{"formula": "bixbyite In2O3", "sg": "Ia-3", "case": "Co-for-In substitution, In site of S6 symmetry, charge state +1, 1 unpaired electrons, carrier scattering excluded, 1×10^20 cm^-3 defects", "xc": "r2SCAN + T-matrix and Boltzmann transport", "remark": "this method missed its lab check on dopants that give free carriers; the defect's scattering is probably a little low; leaves out scattering by the defect's spin or reorientation; the change in the bonds probably reaches beyond the atoms calculated", "lattice thermal conductivity κ_L at 200 K [W/m-K]": 21.0, "lattice thermal conductivity κ_L at 400 K [W/m-K]": 9.22, "lattice thermal conductivity κ_L at 600 K [W/m-K]": 6.16}
{"formula": "HfSiO4", "sg": "I4_1/amd", "case": "complex formed by a Si-on-Hf antisite and a P-for-Si substitution, minimum-energy configuration at every charge state", "xc": "hybrid DFT (HSE06)", "remark": "the supercell may bias an open shell's anisotropy; a charge isn't stable at this strain; not checked against measurements", "E_form(ε_biax = -2%) − E_form(ε_biax = 0), (001) plane, q = 0 [meV]": -234}
{"formula": "ZrN", "sg": "Fm-3m", "case": "free-standing 0.62 nm diameter [111] nanowire, 20 atoms per repeat, as Zr10N10", "xc": "RPBE on rescaled r2SCAN geometries", "electronic DOS per atom at the Fermi energy (smearing applied, Fermi energy in the bandgap) [states/(eV atom)]": 0.128}
{"formula": "bare W(110)", "case": "O atom (in ClOW; bonded to W, and to W of the surface) of reacted WOCl4 (split into ClOW (on W) and 3 × Cl (on W)), coverage 0.88 per nm²", "xc": "r2SCAN on r2SCAN+rVV10 geometries", "remark": "other products may be lower", "atoms-in-molecules (AIM) charge on O in the ground state [e]": -1.06, "Bader charge of O with the core hole (hole charge included) [e]": -0.73, "Bader electrons gained by the adsorbate upon core-hole creation (overestimates the charge transfer)": 0.89}